DFT results

At the HSE06 on r2SCAN geometries level, an O atom (bonded to 2 Ga and 1 Zn; 3.89 Å from the defect) at an O vacancy holding two H (charge 0; as two H on metals; the missing O was bonded to 2 In, 1 Ga and 1 Zn; nearest metals Ga at 1.8 Å, In at 2.2 Å, In at 2.3 Å, Zn at 2.3 Å and In at 3.6 Å) in amorphous InGaZnO4 cooled from the melt at 270 K/ps (remark: such values missed their lab check; a learned potential made the glass) shows a ¹⁷O quadrupole coupling constant (C_Q) of 5.91 MHz.

According to PBEsol on HSE06 geometries, the fluorine–hydrogen complex (F_O–H_i) in Si2N2O (No. 36) (charge -1, spin 1/2, about Cs symmetry, nucleus: F with 2 Si at 1.90 to 1.94 Å, part of the defect, 1.9 Å from the atom with the most spin) (remark: this charge is never the stable one) has an atomic spin population (Voronoi partitioning) of 0.074 electrons.

According to optB88-vdW//rev-vdW-DF2, Ru(acac)2 adsorbed on Ru(0001) (acac: acetylacetonate) (remark: the same calculation in rev-vdW-DF2 missed its lab check) has a formation energy w.r.t. Ru(s) + CH4(g) + H2O(g) + H2(g) of 8.21 eV.

According to RPBE-D3//r2SCAN+rVV10, F2 adsorbed on 4H-SiC(0001), with one H on each top Si atom (coverage 1.02 per nm², intact) (remark: not checked against measurements; at best metastable, as a reacted form is lower in r2SCAN+rVV10) has an adsorption energy, defined as E(adsorbate/surface) − E(surface) − E(free adsorbate) of -0.06 eV.

According to RPBE//rev-vdW-DF2, the formation of SiHCl2* and Cl* from SiHCl3* on the Ni/Si-terminated NiSi(111) slab at an initial coverage of 2.6 Si* per nm² (in-plane cell area 1.16 nm²) (remark: the reactant is unbound in this method, so this means little) has an activation barrier relative to the adsorbed reactant of 1.42 eV.

At the HSE06 on r2SCAN+rVV10 geometries level, monoclinic (P21/c) Hf0.5Zr0.5O2 with Zn on 3.12% of the cation sites and compensating vacancies on 1.56% of the O sites (clamped to the polar phase's (001) plane at +2% biaxial strain, in its own lowest orientation, one quasi-random Zr16Hf15ZnO63 cell) (remark: not checked against measurements) shows a calculated bandgap energy (counting any defect levels) of 5.37 eV.

At the ωB97M-V//ωB97X-D3(BJ) level, gaseous Si(SH)2 (name: bis(sulfanyl)silicon) shows a S(3p) character of the hole left by vertical ionisation of 34 %, a Si(3p) character of the hole left by vertical ionisation of 32 %, a Si(3s) character of the hole left by vertical ionisation of 29 %, a weight of the vertical-ionisation hole orbital outside the span of the occupied free-atom shells of 4 % and a root-mean-square radius of the orbital emptied on vertical ionisation of 1.9 angstrom.

According to hybrid DFT (HSE06), an unsaturated bond on a Ge atom bonded to three other Ge atoms, close to the interface of GeO2 on Ge(001) (1.5 Å into the Ge from interface 2, total charge 0, reaction: Ge• + H2 → Ge-H + H) (remark: one path at one site in one model; the released atom ends up bonded, not free; more than one step, with one saddle converged; not checked against measurements) has an activation energy of the forward reaction of 1.35 eV.

At the hybrid DFT (HSE06) level, Fe on W's site beside an adatom of H in free-standing monolayer 2H-WS2 (remark: such sites, shapes and spins missed their lab check) shows a separation between the Fe atom and its closest neighbour, S, for q = +1 of 2.32 angstrom, a q_Bader(Fe), charge state +1 of 1.06 e, a separation between the H atom and its closest neighbour, S, for q = +1 of 1.35 angstrom, a height of hydrogen above the surface atomic plane of the 2D layer (charge state +1) of 1.15 angstrom, a q_Bader(H), charge state +1 of 0.06 e and a M_tot (spin only, q = 0) of 3 μB.

At the DFT (r2SCAN) level, an interstitial nickel atom (Ni_i) in TaC (No. 225) (remark: not checked against measurements) shows a solution energy of Ni relative to bulk Ni of 4.57 eV.

At the r2SCAN with semicore states level, an O atom (bonded to 2 In and 1 Ga at 1.84 to 2.15 Å) in amorphous In-Ga-Zn-O (In:Ga:Zn = 2:1:1) (quenched sample no. 6, free of defects) (remark: such values missed their lab check; a learned potential made the glass) shows a ¹⁷O quadrupole coupling constant (C_Q) of 4.02 MHz.

According to TASK on r2SCAN geometries, In2O3 (cubic, Ia-3) with 6.25% W occupancy of the In sublattice (1.9×10²¹ cm⁻³) (ordered neutral dopants, site CN = 6 (O neighbors), undoped-host lattice (r2SCAN), site sym. 2, w/o SOC) (remark: the same calculation in HSE06 missed its lab check; another form is close in energy, and other methods may prefer it) has a calculated Δ(EC − EV) on doping for the host-like band edges of 0.098 eV.

According to r2SCAN+rVV10, the ligand transfer F* + AlCl(CH3)2 → CH3* + AlFCl(CH3), which hands CH3 to a top Zn atom (originally bonded to 4 F and 1 O) on fluorinated wz-ZnO(10-10), 11.9 F nm⁻² (surface area of 1.34 nm² per cell) (remark: the surface is metastable, as it has a lower form) has a ZPE correction to Ea (from the adsorbed state) of 0.03 eV, a difference in zero-point vibrational energy between the transition state and the separated reactants of 0.07 eV, a change in zero-point energy on adsorption, before reaction of 0.04 eV and a reaction ZPE change, ΔZPE_rxn (separated products minus separated reactants) of 0.02 eV.

At the r2SCAN+rVV10 level, HfCl4 adsorbed on silicon (100)-(2×1) terminated with one Br per dimer atom (non-dissociative adsorption, θ = 0.85 nm⁻²) shows a Bader charge on the adsorbate (net, positive for electron loss) of -0.01 e and an adsorption-induced vacuum level shift of 0.14 eV.

At the r2SCAN+rVV10 level, one NO molecule in Si42C10O64 model of amorphous silicon oxycarbide containing 9 at.% carbon and no hydrogen (single-cell bottleneck, center-to-nearest-atom distance 2.82 Å in the pristine glass, closest approach 2.87 Å between N and O, evaluated at the transition state) (remark: the glass is a bond-switching model; the search can miss sites where the gas takes an electron or reacts; what the saddle joins is unconfirmed; the top is approximate, as no saddle converged) shows an overall charge on the molecule by Bader partitioning of 0.00 e, a molecular spin population as a fraction of that of the isolated molecule of 0.99, a bond length r of the molecule of 1.165 angstrom, a maximum displacement magnitude among the glass matrix atoms of 0.03 angstrom and a strain energy of the glass network of 0.00 eV.

According to optB88-vdW//rev-vdW-DF2, HN(CH3)2* → N(CH3)2* + H* on Co/Si-terminated CoSi(100) (remark: the same calculation in rev-vdW-DF2 missed its lab check) has an activation barrier relative to the adsorbed reactant of 1.16 eV and a transition-state energy referenced to the vapor-phase reactant of -0.35 eV.

At the r2SCAN+rVV10 level, a PtSe2 monolayer on a polar CuInP2Se6 monolayer (PtSe2(√3×√3)/polar layer(1×1), interlayer twist 30°, polar layer strained to commensurability, its Cu side at the interface, its dipole toward the interface) (remark: not checked against measurements) shows an interlayer BE of 18.54 meV/Å², a vertical separation between the closest atomic planes of neighboring layers of 3.160 angstrom, an electrostatic potential step ΔV (upper minus lower vacuum) of 0.127 V and an electron transfer to PtSe2 from the polar layer of 7.21 ×10¹² cm⁻².

At the DFT-PBEsol level, layered hexagonal (held flat) AlN with Ca on 8.33% of the cation sites and Si on 8.33% of the cation sites (clamped to the wurtzite phase's (0001) plane at +2% biaxial strain, one quasi-random Al40Ca4Si4N48 cell) (remark: not checked against measurements) shows a film energy relative to the wurtzite-type film of 276.8 meV per formula unit.

At the DFT (r2SCAN) level, an O atom (bonded to 3 In and 1 Ga; 2.88 Å from the defect) at an O vacancy holding two H (charge 0; as two H on metals; the missing O was bonded to 2 In and 2 Ga; nearest metals Ga at 2.1 Å, In at 2.1 Å, Ga at 2.2 Å, In at 2.5 Å and Ga at 3.3 Å) in amorphous In-Ga mixed oxide with a molar In-to-Ga ratio of 3:1 (remark: not checked against measurements; a learned potential made the glass; with the core hole its sign may differ) shows an initial-state O 1s core-level binding energy shift relative to the O average in the defect-free film of -0.32 eV and an initial-state oxygen 1s core-electron binding energy minus that of the same atom without the defect of 0.02 eV.

At the DFT (r2SCAN) level, tetragonal ZrO2:Lu,Ta (P42/nmc, 3.12% Lu and 3.12% Ta relative to all cations) (σ = 0, single SQS configuration, Zr30LuTaO64) (remark: the same calculation in r2SCAN+rVV10 missed its lab check; functionals disagree widely) shows a mean static relative permittivity at constant strain of 74.7, a minimum principal static dielectric constant (clamped, constant strain) of 19.4, a second-largest principal static permittivity at constant strain of 92.5 and a highest principal component of the static clamped-strain permittivity of 112.2.

At the PBEsol on r2SCAN geometries level, a single interstitial Ti atom in a-TiN (relaxed from the largest voids, site-averaged) (remark: not checked against measurements; a learned potential made the glass) shows a solution energy relative to bulk Ti of -1.30 eV.

At the r2SCAN+rVV10 level, a shorted capacitor of tetragonal (P4mm) BaTiO3 (001) between RuO2-ended SrRuO3(001) electrodes (9 cation planes thick, ending in BaO, cubic perovskite SrRuO3 strained to fit the film, abrupt single-domain model, polarity named as it started, planes counted from the interface that the polarization points away from) (remark: not checked against measurements; the film lost most of its polarization as it relaxed) shows a layer-projected DOS at the Fermi energy, cation layer 7 of 0.00093 per eV per cation, a layer-projected DOS at the Fermi energy, cation layer 8 of 0.038 per eV per cation and a layer-projected DOS at the Fermi energy, cation layer 9 of 0.024 per eV per cation.

According to r2SCAN with HSE06 band edges, molybdenum on the zirconium site (MoZr) in polar orthorhombic ZrO2 has a zero-phonon energy for electron capture at a centre of charge +1 of 2.76 eV, a relaxation energy E_rel (electron capture, initial charge +1) of 0.87 eV, an avg. phonon energy (e⁻ capture at q = +1) of 76 meV, a lower-bound estimate of the Huang–Rhys parameter S for electron trapping in charge state +1 of 11.5, a classical NMP barrier (e⁻ capture, initial charge state +1) of 1.02 eV and an emission linewidth at 300 K for electron capture by the +1 charge state of 0.64 eV.

At the harmonic transition-state theory on RPBE//rev-vdW-DF2 level, the reaction MoO2(acac)* → MoO(acac)* + O* on Mo(321) (acac: acetylacetonate) shows a log10(kf/s⁻¹) at 200 °C of 11.8, a log10(kf/s⁻¹) at 300 °C of 12.0, a log10(kf/s⁻¹) at 400 °C of 12.1 and a base-10 logarithm of the per-site reverse rate constant in s⁻¹ at 300 °C and unit coverages of 3.1.